* amorphous indium gallium oxide with an atomic In:Ga ratio of 3:1, In atom (bonded to 5 O; 3.51 Å from the defect) at an O vacancy holding one H (charge +1; as H on metal; the missing O was bonded to 3 In and 1 Ga; nearest metals Ga at 1.8 Å, In at 2.2 Å, In at 2.3 Å, In at 2.8 Å and Ga at 3.4 Å): r2SCAN meta-GGA (remark: not checked against measurements; a learned potential made the glass; without the cell's charged background, about 0.2 eV higher per unit of positive charge; with the core hole its sign may differ) initial-state In 1s core-level binding energy shift relative to the In average in the defect-free film 0.06 eV, In 1s binding energy shift in the initial-state approximation, relative to the same atom without the defect 0.08 eV
* amorphous multicomponent oxide with In, Ga and Zn cations in a mole ratio of 1:2:1, In atom (with a share of the trapped electrons; neighbours O at 2.08, 2.19, 2.31 and 2.38 Å; nearest metal Ga at 2.71 Å; 3.11 Å from the defect) at an O vacancy holding one H (charge -1; as H on metal; the missing O was bonded to 1 In and 2 Ga; nearest metals Ga at 1.9 Å, In at 2.0 Å, Ga at 2.5 Å, Zn at 2.7 Å and In at 3.1 Å): r2SCAN meta-GGA (remark: not checked against measurements; a learned potential made the glass; metals trap two of the electrons, and in HSE06 such forms are almost never as stable as charge +1; includes a lasting rearrangement of the glass; without the cell's charged background, about 0.2 eV higher per unit of positive charge; with the core hole its sign may differ) initial-state In 1s core-level binding energy shift relative to the In average in the defect-free film 0.13 eV, In 1s binding energy shift in the initial-state approximation, relative to the same atom without the defect 0.39 eV
* amorphous InGaZnO4 of low density (5.24 g/cm³), In atom (bonded to 4 O; 3.14 Å from the defect) at an O vacancy with one H 2.1 Å away (charge -1; as H on metal; the missing O was bonded to 2 Ga and 1 Zn; the metals nearest to the vacant site are Ga at 1.4 Å, Ga at 1.4 Å, Zn at 1.9 Å, Ga at 3.8 Å and In at 3.8 Å): r2SCAN meta-GGA (remark: not checked against measurements; a learned potential made the glass; metals trap two of the electrons, and in HSE06 such forms are almost never as stable as charge +1; without the cell's charged background, about 0.2 eV higher per unit of positive charge; with the core hole its sign may differ) initial-state In 1s core-level binding energy shift relative to the In average in the defect-free film -0.08 eV, In 1s binding energy shift in the initial-state approximation, relative to the same atom without the defect -0.06 eV
* amorphous multicomponent oxide with In, Ga and Zn cations in a mole ratio of 10:1:1, In atom (bonded to 6 O; 2.83 Å from the defect) at an O vacancy holding two H (charge +2; as one H on metal and a hydroxyl; the missing O was bonded to 2 Ga and 1 Zn; nearest metals Ga at 1.8 Å, Zn at 1.9 Å, Ga at 2.8 Å, Ga at 3.2 Å and In at 3.5 Å): r2SCAN meta-GGA (remark: not checked against measurements; a learned potential made the glass; without the cell's charged background, about 0.2 eV higher per unit of positive charge; with the core hole its sign may differ) initial-state In 1s core-level binding energy shift relative to the In average in the defect-free film -0.47 eV, In 1s binding energy shift in the initial-state approximation, relative to the same atom without the defect 0.40 eV
* amorphous multicomponent oxide with In, Ga and Zn cations in a mole ratio of 3:1:1, In atom (bonded to 5 O; 3.57 Å from the defect) at an O vacancy (charge 0; the missing O was bonded to 3 In; nearest metals In at 1.7 Å, In at 1.9 Å, In at 2.0 Å, In at 3.6 Å and Zn at 3.7 Å): r2SCAN meta-GGA (remark: not checked against measurements; a learned potential made the glass; with the core hole its sign may differ) initial-state In 1s core-level binding energy shift relative to the In average in the defect-free film -0.12 eV, In 1s binding energy shift in the initial-state approximation, relative to the same atom without the defect -0.04 eV
* amorphous In-Zn oxide (In:Zn = 2:1), In atom (bonded to 5 O; to 6 O without the defect; 2.68 Å from the defect) at interstitial H (charge -1; as H on metal; nearest metals In at 1.8 Å, Zn at 2.2 Å, Zn at 2.5 Å, In at 2.7 Å and In at 3.0 Å): r2SCAN meta-GGA (remark: not checked against measurements; a learned potential made the glass; usually not the lowest form at this charge; includes a lasting rearrangement of the glass; without the cell's charged background, about 0.2 eV higher per unit of positive charge; with the core hole its sign may differ) initial-state In 1s core-level binding energy shift relative to the In average in the defect-free film 0.41 eV, In 1s binding energy shift in the initial-state approximation, relative to the same atom without the defect 0.24 eV
* amorphous indium zinc oxide with an atomic In:Zn ratio of 5:1, In atom (with a share of the trapped electrons; neighbours O at 2.07, 2.26 and 2.28 Å; nearest metal In at 2.93 Å; 2.61 Å from the defect) at interstitial H (charge -1; as a hydroxyl; nearest metals In at 2.6 Å, In at 2.6 Å, In at 2.7 Å, Zn at 2.9 Å and In at 2.9 Å): r2SCAN meta-GGA (remark: not checked against measurements; a learned potential made the glass; it may ionize in a larger cell; metals trap two of the electrons, and in HSE06 such forms are almost never as stable as charge +1; includes a lasting rearrangement of the glass; without the cell's charged background, about 0.2 eV higher per unit of positive charge; with the core hole its sign may differ) initial-state In 1s core-level binding energy shift relative to the In average in the defect-free film 0.54 eV, In 1s binding energy shift in the initial-state approximation, relative to the same atom without the defect 0.52 eV
* amorphous multicomponent oxide with In, Ga and Zn cations in a mole ratio of 3:2:1, In atom (bonded to 5 O; to 6 O without the defect; 2.19 Å from the defect) at an O vacancy with one H 2.8 Å away (charge -1; as H on metal; the missing O was bonded to 4 In; the metals nearest to the vacant site are In at 1.7 Å, In at 2.0 Å, In at 2.2 Å, In at 2.4 Å and Ga at 3.4 Å): r2SCAN meta-GGA (remark: not checked against measurements; a learned potential made the glass; it may ionize in a larger cell; metals trap two of the electrons, and in HSE06 such forms are almost never as stable as charge +1; without the cell's charged background, about 0.2 eV higher per unit of positive charge; with the core hole its sign may differ) initial-state In 1s core-level binding energy shift relative to the In average in the defect-free film 0.00 eV, In 1s binding energy shift in the initial-state approximation, relative to the same atom without the defect 0.40 eV